First-principles data

NbV2B4 (#71), (011) face, top layer B, then B and V
functional: r2SCAN
shift of the outer B atoms toward the vacuum, relative to the slab midplane: -0.13 Å

LaPt2Ge2 (#14), (001) face, top layer Ge, then LaPtGe
functional: r2SCAN
shift of the outer Ge atoms toward the vacuum, relative to the slab midplane: -0.01 Å

Ti5O9 (#2), (001) face, top layer O, then Ti2O and O
functional: r2SCAN
shift of the outer O atoms toward the vacuum, relative to the slab midplane: -0.20 Å

C6H12Cl2GeSe2 (#36), (110) face, top layer H, then Ge
functional: r2SCAN+rVV10
shift of the outer H atoms toward the vacuum, relative to the slab midplane: 0.09 Å

Ca4HfN4 (#2), (2-21) face, top layer Ca4HfN4, then Ca4HfN4
functional: r2SCAN
shift of the outer Hf atoms toward the vacuum, relative to the slab midplane: -0.07 Å

pseudowollastonite-type SrSiO3, (10-1) face, top layer O, then Sr
functional: r2SCAN
shift of the outer O atoms toward the vacuum, relative to the slab midplane: -0.11 Å

monoclinic WO2 (P21/c), (100) surface, ending in O over W
functional: r2SCAN+U
shift of the outer O atoms toward the vacuum, relative to the slab midplane: 0.19 Å

LiBeP (#129), (100) face, top layer LiBeP, then LiBeP
functional: r2SCAN
shift of the outer Li atoms toward the vacuum, relative to the slab midplane: -0.13 Å
shift of the outer Be atoms toward the vacuum, relative to the slab midplane: -0.25 Å
shift of the outer P atoms toward the vacuum, relative to the slab midplane: 0.03 Å

CaGeN2 (I-42d), (101) surface, ending in half a plane of N over Ca
functional: r2SCAN
shift of the outer N atoms toward the vacuum, relative to the slab midplane: -0.04 Å

Ba2Re6S11 (R-3c), (10-14) surface, ending in S over S, Re and S
functional: r2SCAN
shift of the outer S atoms toward the vacuum, relative to the slab midplane: -0.02 Å

Ge2Sb2S5 (#164), (0001) face, top layer S, then Ge
functional: r2SCAN+rVV10
shift of the outer S atoms toward the vacuum, relative to the slab midplane: 0.04 Å

Pt4Si (#129), (100) face, top layer Pt4Si, then Pt4Si
functional: r2SCAN
shift of the outer Si atoms toward the vacuum, relative to the slab midplane: 0.05 Å